{"formula": "NiGaO3", "sg": "P-1", "xc": "r2SCAN+U", "formation energy [eV/atom]": -1.5}